DFT results

We ran PBEsol on rescaled r2SCAN geometries on oxygen interstitial migration in iridium monosilicide (space group Pnma) (remark: not checked against measurements; one hop wasn't confirmed by a DFT saddle, so a barrier may be higher) and found that its [010] migration barrier ΔE_mig without zero-point vibrational energy (ZPVE) is 0.17 eV and its migration energy Em along [010] including r2SCAN ZPE is 0.13 eV. We ran PBEsol on rescaled r2SCAN geometries on sulfur interstitial migration in nickel monosilicide (space group Pnma) (at rest S takes a site of Ni and pushes that atom out) (remark: not checked against measurements; the small cell strains the saddle, raising its energy; an unconverged hop may be higher; a lower path may have been missed) and found that its [010] migration barrier ΔE_mig without zero-point vibrational energy (ZPVE) is 1.37 eV and its migration energy Em along [010] including r2SCAN ZPE is 1.38 eV.